DFT results

According to HSE06, Na₄SbO₅ in I4, No. 79 has a theoretical least direct gap of 0.75 eV and a theoretical band gap with spin-orbit coupling of 0.74 eV.

At the r2SCAN level, Rb₄GeO₄ in P2₁/c, No. 14 shows a theoretical band gap of 3.25 eV.